PBEsol+D3(BJ) run on bcc Sr, -0.8% biaxial strain in the (001) plane finished: DOS near EF (about ±0.2 eV) = 1.123 states/eV per atom
DFT-PBEsol run on Ti₄CN₃ (Cmmm), +1% biaxial strain in the (100) plane finished: DOS near EF (about ±0.2 eV) = 0.365 states/eV per atom, ΔE vs. the undeformed cell = 3.522 meV per atom, average of the two in-plane principal stresses (tension taken as positive) = 6.072 GPa
SCAN run on NaBe2Ge2 (P4/nmm) (remark: doubtful) finished: DOS near EF (about ±0.2 eV) = 0.241 states/eV per atom
DFT-r2SCAN run on MnSiSb₂ (P3m1), -1.5% biaxial strain in the (0001) plane finished: DOS near EF (about ±0.2 eV) = 0.373 states/eV per atom, Fermi-surface average of vF = 5.127 10⁵ m/s, spin polarization ratio near the Fermi energy = -32.12 %, maximum spin magnetic moment on a single atom = 3.732 μB
PBEsol+SOC run on ordered Zr₀.₅Ti₀.₅Si (Pmc2₁) finished: DOS near EF (about ±0.2 eV) = 0.291 states/eV per atom
r²SCAN+rVV10 run on Pt₃Se₄Te₂ (C2/m), at 1.5 GPa (remark: doubtful) finished: DOS near EF (about ±0.2 eV) = 0.271 states/eV per atom
DFT-PBEsol run on TiGeSi (C2/c) finished: DOS near EF (about ±0.2 eV) = 0.363 states/eV per atom
DFT-PBEsol run on ordered InAs₀.₅Sb₀.₅ (C222), -0.5% uniaxial strain along [100] finished: DOS near EF (about ±0.2 eV) = 0.399 states/eV per atom, ΔE vs. the undeformed cell = 0.132 meV per atom, uniaxial tensile stress (negative in compression) = -0.323 GPa